Calculated properties

Formula	System	Theory	Remark	Atoms-in-molecules (AIM) charge of the reacting Pt atom at the transition state [e]	Atoms-in-molecules (AIM) charge of the reacting Hf atom at the transition state [e]	Atoms-in-molecules (AIM) charge of the reacting Cl atom at the transition state [e]
Pt(111) (clean surface)	reaction HfCl4 → HfCl3* + Cl* at a full inhibitor layer of bis(dimethylamino)dimethylsilane (bound by SiMe2(NMe2)2 → SiC6H17N2* + ½ H2; 1.2 per nm²), less one molecule per cell,, 1.67 nm² periodic slab model	r2SCAN+rVV10	an unconfirmed saddle	0.12	2.28	-0.41